Computed values

formula; symmetry; method; result
SiC: 4H-SiC with 3 C and 1 O added, and 2 Si removed, structure b55e96; -; PBEsol; E − E_initial -1.12 eV
tetragonal Nb3Ru; P4/mmm; DFT-r2SCAN; E_form -0.25 eV per atom